{"formula": "niobium nitride", "sg": "Fm-3m, #225", "case": "uniaxial tension along [100] superimposed on a constant hydrostatic pressure of 4 GPa, other stress components relaxed, stress and strain relative to the hydrostatic state", "xc": "RPBE", "remark": "not checked against measurements; in r2SCAN the structure is unstable, or nearly so, even before it's strained; earlier instabilities weren't tested", "ideal tensile strength (first peak of the true stress) [GPa]": 28.2, "engineering tensile strain at the peak stress [%]": 12.5}